Simulation summary

LDA predicts that Sn4S3Se4Te in P3m1, no. 156 (under uniaxial strain of +3% in the [0001] direction) has a calculated energy band gap of 0.00 eV.

PBEsol predicts that NbW3Mo2 in Amm2 (+0.75% uniaxial strain along [010]) has a calculated energy band gap of 0.00 eV.

PW91 gives FeCo2 in I4/mmm, no. 139 a calculated energy band gap of 0.00 eV.

HSE06@PBE predicts that GaB5N3P3 in P-6m2, no. 187 has a calculated energy band gap of 0.95 eV.

PBEsol gives KO in P-62m, no. 189 a calculated energy band gap of 2.23 eV.

HSE06 predicts that half-Heusler TiPtSn in F-43m, no. 216 has a calculated energy band gap of 1.38 eV.

HSE06 predicts that BaSrFeBiO6 in F-43m, no. 216 (pressure: 6 GPa) (remark: not the ground state) has a calculated energy band gap of 0.00 eV.

HSE06@PBE predicts that W3MoSe8 in P-6m2, no. 187 has a calculated energy band gap of 1.34 eV.

PBEsol predicts that SnSi7 in P3m1, no. 156 (biaxially strained by +2% in the (0001) plane) has a calculated energy band gap of 0.00 eV.

PBE predicts that C15 HfW2 in Fd-3m, no. 227 (under uniaxial strain of +1% in the [111] direction) has a calculated energy band gap of 0.00 eV.

PBEsol predicts that beta-K2SO4-type Ba2SiO4 (biaxially strained by -1.5% in the (010) plane) has a calculated energy band gap of 4.97 eV.

LDA gives KLaSn2O6 in P4/mmm, no. 123 (+3% equibiaxial strain in (001), other strain components zero) a calculated energy band gap of 0.47 eV.

PBEsol predicts that AlIn2GaAs2Bi2 in Pmm2, no. 25 (constrained to the AlIn2GaAs2Sb2 lattice) has a calculated energy band gap of 0.00 eV.

HSE06 gives WMo3O12 in Pm, no. 6 a calculated energy band gap of 2.62 eV.

WC gives cubic SrZrO3 in Pm-3m (+3% biaxial strain in the (111) plane) a calculated energy band gap of 2.79 eV.

PBEsol predicts that Si2CGe in Pmn21, no. 31 (+2.4% shear, axes [001] and [010]) has a calculated energy band gap of 0.00 eV.